Computed values

formula, symmetry, method, shear modulus [GPa], Young's modulus [GPa], experimental value
TiScP, P4/nmm, r2SCAN, 80, 198, -
SmScO3, Pnma, r2SCAN, 89, 230, -
Cu2Y7Te2, Imm2, r2SCAN, 32, 82, -
orthorhombic LaGaO3, Pnma, r²SCAN+rVV10, 89, 231, -
BeRe2O8, P-3m1, r2SCAN, 17, 44, -
BaMn2V2O8, I41/acd, r²SCAN+U, 40, 105, -
Co3MnSi4, R3, r2SCAN, 140, 349, -
tetragonal SiS2, I-42d, r²SCAN+rVV10, 23, 56, -
L12 Zn3Nb, Pm-3m, r2SCAN, 81, 204, -
chalcopyrite GaCuTe2, I-42d, PBEsol, 27, 69, "Young's modulus 60.4 GPa (chalcopyrite, ultrasound)"
Nd2Hf2O7, Fd-3m, r2SCAN, 100, 254, -
Ba2Sr2Au3, I213, r²SCAN+rVV10, 10, 28, -
Nb15TaB16, Cmm2, r2SCAN, 211, 503, -
Mo3Bi10O24, C2, r2SCAN, 31, 81, -
Pt2Zr4O, Fd-3m, r2SCAN, 59, 159, -
V3AlC2, P63/mmc, r2SCAN, 163, 389, -
alpha-MoGe2, -, PBEsol, 123, 299, -
Mn12Ge5, C2/m, r2SCAN, 50, 121, -
CuCo2S4, Fd-3m, r2SCAN, 48, 127, -
In16AgGe16Te47, P1, r²SCAN+rVV10, 15, 37, -
Sn2Ti, Fddd, r²SCAN+rVV10, 38, 98, -
ReWTi, Cmcm, r²SCAN+rVV10, 140, 358, -
LiMg2Ag2, Cmcm, r2SCAN, 25, 65, -
Pt8Pa, I4/mmm, r2SCAN, 54, 151, -